amorphous HfO2 with 6.7 OH/nm², reaction Hf(NMe2)4 → HfC8H24N4(H)* (in which the surface's O-H bond parts, with what it took from the surface in brackets; Hf(NMe2)4 = tetrakis(dimethylamido)hafnium) at a full inhibitor layer of FC6H4NH2 (bound by FC6H4NH2 + OH* → C6H5NF* + H2O; 3.3 per nm²), supercell area 1.19 nm², p_gas = 10 Pa by transition-state theory on rev-vdW-DF2//r2SCAN+rVV10 (remark: not checked against measurements; one patch of a glass that a learned potential made; the product can fall back, so it assumes a further step that takes 1 s; with estimated vibrations) -> log10 of the net rate per site in s⁻¹ at 150 °C, ignoring competing reactions -14.5, log10 of the net rate per site in s⁻¹ at 250 °C, ignoring competing reactions -15.7, log10 of the net rate per site in s⁻¹ at 350 °C, ignoring competing reactions -16.5